First-principles data

Task: estimate the optB88-vdW//r²SCAN+rVV10 result for the reaction RuO4 → RuO3* + O* at a full inhibitor layer of 1-hexyne (bound by BuCCH → C6H9* + ½ H2; 5.6 per nm²), less one molecule per cell, on bare TiN(100) (1.78 nm² cell) (remark: not checked against measurements; a surface atom is drawn up, over an unknown barrier; its electronic state is in doubt; the inhibitors move aside, over an unknown barrier; the top may be a constrained point on the way into the layer; the top of the way in, as none of the reaction's own was located).
Answer: transition-state energy (relative to the separated reactants) -0.71 eV and shift of the transition-state energy by the inhibitor (inhibited less uninhibited surface, each at its best site) 5.36 eV